Calculated properties

* Hf<sub>2</sub>Pd<sub>9</sub>Cu in #123: r2SCAN calculated band gap including spin-orbit coupling 0.00 eV
* ZnAlSb<sub>2</sub> in #122: r²SCAN+rVV10 calculated band gap including spin-orbit coupling 0.00 eV
* V<sub>12</sub>IrPt<sub>3</sub> in #47: r2SCAN calculated band gap including spin-orbit coupling 0.00 eV
* Cu<sub>3</sub>InTe<sub>4</sub> in #115: HSE06 calculated band gap including spin-orbit coupling 0.00 eV